Within r2SCAN, Mg2Ag3Al (space group Cmmm) is found to have a volume-normalised absorption cross-section of a small spherical particle in water over 400–700 nm of 10 μm²/μm³ and a volume-normalised absorption cross-section of a small spherical particle in water over 700–1350 nm of 5.2 μm²/μm³.
La$_{2}$Ir$_{2}$Cu (space group Immm) was studied in r2SCAN, where its volume-normalised absorption cross-section of a small spherical particle in water over 400–700 nm equals 12 μm²/μm³ and its volume-normalised absorption cross-section of a small spherical particle in water over 700–1350 nm equals 5.8 μm²/μm³.
Within r2SCAN, Ti$_{2}$SiSb$_{3}$ (space group P$\bar{4}$m2) is found to have a volume-normalised absorption cross-section of a small spherical particle in water over 400–700 nm of 8.2 μm²/μm³ and a volume-normalised absorption cross-section of a small spherical particle in water over 700–1350 nm of 2.5 μm²/μm³.
Within r2SCAN, Ta$_{5}$Nb$_{2}$ (space group I4/mmm) is found to have a volume-normalised absorption cross-section of a small spherical particle in water over 400–700 nm of 17 μm²/μm³ and a volume-normalised absorption cross-section of a small spherical particle in water over 700–1350 nm of 3.8 μm²/μm³.
Ta$_{5}$NbSn$_{2}$ (space group P$\bar{4}$m2) was studied in r2SCAN, where its volume-normalised absorption cross-section of a small spherical particle in water over 400–700 nm equals 12 μm²/μm³ and its volume-normalised absorption cross-section of a small spherical particle in water over 700–1350 nm equals 4.4 μm²/μm³.
Within r2SCAN, Co$_{3}$Ge$_{7}$ (space group Im$\bar{3}$m) is found to have a volume-normalised absorption cross-section of a small spherical particle in water over 400–700 nm of 7.8 μm²/μm³ and a volume-normalised absorption cross-section of a small spherical particle in water over 700–1350 nm of 3.0 μm²/μm³.
CoMnN$_{2}$ (space group I$\bar{4}$2d) was studied in r2SCAN, where its volume-normalised absorption cross-section of a small spherical particle in water over 400–700 nm equals 16 μm²/μm³ and its volume-normalised absorption cross-section of a small spherical particle in water over 700–1350 nm equals 4.9 μm²/μm³.
Within r2SCAN, MgRuP (space group P4/nmm) is found to have a volume-normalised absorption cross-section of a small spherical particle in water over 400–700 nm of 14 μm²/μm³ and a volume-normalised absorption cross-section of a small spherical particle in water over 700–1350 nm of 7.0 μm²/μm³.
Within r2SCAN, Sc$_{3}$Zn$_{2}$Al (space group Cmmm) is found to have a volume-normalised absorption cross-section of a small spherical particle in water over 400–700 nm of 16 μm²/μm³ and a volume-normalised absorption cross-section of a small spherical particle in water over 700–1350 nm of 4.2 μm²/μm³.
Within r2SCAN, Sc$_{2}$CoInC (space group P4/mmm) is found to have a volume-normalised absorption cross-section of a small spherical particle in water over 400–700 nm of 17 μm²/μm³ and a volume-normalised absorption cross-section of a small spherical particle in water over 700–1350 nm of 5.5 μm²/μm³.
Within r2SCAN, LaRh2Sb (space group Pnma) is found to have a volume-normalised absorption cross-section of a small spherical particle in water over 400–700 nm of 15 μm²/μm³ and a volume-normalised absorption cross-section of a small spherical particle in water over 700–1350 nm of 4.8 μm²/μm³.
Within r2SCAN, Ti$_{2}$GaSi$_{3}$ (space group Amm2) is found to have a volume-normalised absorption cross-section of a small spherical particle in water over 400–700 nm of 9.5 μm²/μm³ and a volume-normalised absorption cross-section of a small spherical particle in water over 700–1350 nm of 4.6 μm²/μm³.
Ni4Cu3Sn (space group Pmma) was studied in r2SCAN, where its volume-normalised absorption cross-section of a small spherical particle in water over 400–700 nm equals 21 μm²/μm³ and its volume-normalised absorption cross-section of a small spherical particle in water over 700–1350 nm equals 4.6 μm²/μm³.
Pt$_{3}$Zn$_{2}$Ga (space group Cmmm) was studied in r2SCAN, where its volume-normalised absorption cross-section of a small spherical particle in water over 400–700 nm equals 20 μm²/μm³ and its volume-normalised absorption cross-section of a small spherical particle in water over 700–1350 nm equals 6.0 μm²/μm³.
Within r2SCAN, VRu$_{4}$Ga$_{3}$ (space group I4/mmm) is found to have a volume-normalised absorption cross-section of a small spherical particle in water over 400–700 nm of 8.9 μm²/μm³ and a volume-normalised absorption cross-section of a small spherical particle in water over 700–1350 nm of 4.0 μm²/μm³.
Mg3Ga (space group I4/mmm) was studied in r2SCAN, where its volume-normalised absorption cross-section of a small spherical particle in water over 400–700 nm equals 6.1 μm²/μm³ and its volume-normalised absorption cross-section of a small spherical particle in water over 700–1350 nm equals 1.9 μm²/μm³.